compound	symmetry	case	method	remark	calculated band gap [eV]	observed
orthorhombic Sn₂AuNb	Pmma	-	DFT (r2SCAN)	-	0.00	-
monoclinic Y₃O₄	P2₁/c	-	r2SCAN+rVV10	-	0.33	-
tetragonal CaCu₂B₂O₆	I-42m	-	r2SCAN+U	-	2.19	-
B3PS2	R3m	-	hybrid DFT (HSE06)	-	2.03	-
K3NbTe4	I-43m	-	r2SCAN+rVV10	-	1.17	-
ScIn3S6	I41/amd	no spin	r2SCAN+rVV10	-	1.27	-
Ca3RuCu2	Pmmm	-	DFT (r2SCAN)	-	0.00	-
rhombohedral NbAlAgAcO₆	R3	-	hybrid DFT (HSE06)	-	4.03	-
triclinic Ga₃Fe₅Ba₄O₁₆	P1	-	hybrid DFT (HSE06)	-	4.62	-
monoclinic Ge₂C	C2/m	-	DFT (r2SCAN)	-	0.08	-
monoclinic C₆Te₂F₁₂	P2₁/c	-	r2SCAN+rVV10	-	2.13	-
orthorhombic Pd₂Fe	Pnma	-	DFT (r2SCAN)	-	0.00	-
orthorhombic CeCs₂O₃	Cmc2₁	-	hybrid DFT (HSE06)	-	4.01	-
Al2C	R-3	-	DFT (r2SCAN)	-	0.00	-
tetragonal Hg₂PoS	I-42d	-	r2SCAN+rVV10	without spin-orbit coupling	0.00	-
2H-Au	-	no spin	r2SCAN+rVV10	-	0.00	Au (Fm-3m): band gap = 0 eV (a metal, no gap)
monoclinic AlZnGeN₃	Cc	-	DFT (r2SCAN)	-	3.10	-
TaSiN2H	P3m1	-	hybrid DFT (HSE06)	-	1.10	-
tetragonal HgBH₄	P4₂/mnm	-	hybrid DFT (HSE06)	-	4.20	-
CuZnCoFeS4	P-421m	-	r2SCAN+rVV10	-	0.23	-
ScMoFeRu3Ga2	Cmme	-	DFT-PBEsol	-	0.00	-
BaSrYTaO6	P21	-	DFT (r2SCAN)	-	4.24	-
rhombohedral Ti₃ScMg₂S₈	R-3m	-	DFT (r2SCAN)	-	0.00	-
orthorhombic TaAgS₃	Pnma	-	G0W0 with spin-orbit coupling	-	1.20	-